Simulation summary

Calculations on Ta2Ni3Rh3 (Pmmm) with r²SCAN yield an elastic constant (C44) of 159 GPa, an elastic constant (C55) of 149 GPa and an elastic constant (C66) of 166 GPa.
Calculations on YPd<sub>5</sub>Ge (P4/mmm) with r²SCAN yield an elastic constant (C11) of 207 GPa, an elastic constant (C12) of 131 GPa, an elastic constant (C13) of 106 GPa, an elastic constant (C33) of 223 GPa, an elastic constant (C44) of 57.4 GPa and an elastic constant (C66) of 80.7 GPa.
With r2SCAN+U, we obtain for La<sub>4</sub>Mo<sub>2</sub>O<sub>11</sub> (P4<sub>2</sub>/n) an elastic constant (C16) of 6.2 GPa.
With r2SCAN+U, we obtain for K<sub>2</sub>Mn<sub>2</sub>O<sub>3</sub> (P2<sub>1</sub>/c) an elastic constant (C46) of 7.4 GPa.